Computed values

Formula & Functional & Remark & Result \\
\hline
P6/mmm YSi2(11-20) on P21/c BaO2H2(001) & r2SCAN+rVV10 & this method failed a lab check: work of separation & work of interfacial separation 1.00 J m⁻² \\
In0.0625Al0.9375As0.3125Sb0.6875/AlAs1−xSbx (x = 0.4375) heterostructure on InP(001) & HSE06 + spin-orbit coupling & - & conduction-band offset (second layer minus the first layer) -0.078 eV; valence-band offset (first layer minus the second layer) 0.344 eV; calculated band gap of the first layer 1.287 eV; calculated band gap of the second layer 1.553 eV \\
InSb(110) contacted by BaPd(010) & r2SCAN+rVV10 with HSE06 band edges & this method failed a lab check: a barrier's change between two metals on one substrate & n-SBH -0.24 eV; p-SBH 0.33 eV \\
GeS(001) on top of GaF3(01-12) & r2SCAN+rVV10 with HSE06 band edges & - & valence-band offset (film minus the substrate) 6.62 eV; conduction-band offset (film minus the substrate) 0.54 eV \\